DFT results

- Sc2CrCo3 (space group R-3m): SevenNet-l3i5 (machine-learned potential) heat of formation -0.33 eV/atom
- PoAsBr (space group #156): PET-MAD-S 1.6+D3(BJ) (machine-learned potential) G$_{H}$ 18.39 GPa, VRH-averaged elastic modulus E 47.11 GPa, C11 65.55 GPa, C12 19.46 GPa, C13 24.81 GPa, C33 53.47 GPa
- Al$_{6}$Ti (space group #12): BEEF-vdW density of states within about 0.2 eV of the Fermi energy 0.693 states/eV per atom
- orthorhombic ZnCu$_{2}$SiS$_{4}$, -0.75% [001] uniaxial strain: PBEsol optical transition energy (median) 5.395 eV, strain energy 0.501 meV atom⁻¹, applied uniaxial stress (σ > 0 for tension) -1.125 GPa
- hexagonal FeGe (space group #191), +0.8% [11-20] uniaxial strain: PBEsol+DMFT largest lasting magnetic moment of any d shell in the paramagnetic regime 1.133 μ_B, largest unscreened (instantaneous) d-shell local moment 1.961 μ_B, mass enhancement m*/m 2.634
- TlRb$_{4}$H$_{5}$ (space group #166): PBEsol heat of formation -0.05 eV/atom
- AuKSe (space group #129): CAM-B3LYP calculated E$_{g}$ 3.03 eV
- In$_{3}$B$_{2}$As$_{5}$ (space group #44), biaxially strained by +3% in the (100) plane, cell otherwise fixed: PET-OMAD-S (machine-learned potential) strain energy 20.80 meV atom⁻¹, average of the two in-plane principal stresses (tension taken as positive) 4.849 GPa